DFT results

Fe3Ge (space group Pm-3m)
functional: PBEsol+DMFT
long-time d-shell moment in the paramagnet (maximum over sites): 1.504 μB
max. d-shell μ_inst: 2.176 μB
effective mass enhancement: 3.898

CoNi2In2 (space group P3m1)
functional: PBEsol+DMFT
long-time d-shell moment in the paramagnet (maximum over sites): 0.580 μB
max. d-shell μ_inst: 1.484 μB
effective mass enhancement: 1.904

Ni5Fe4 (space group I4/mmm)
functional: PBEsol+DMFT
long-time d-shell moment in the paramagnet (maximum over sites): 2.288 μB
max. d-shell μ_inst: 2.617 μB

B2 TiRu (space group Pm-3m)
functional: PBEsol+DMFT
long-time d-shell moment in the paramagnet (maximum over sites): 0.024 μB
max. d-shell μ_inst: 1.555 μB
effective mass enhancement: 1.116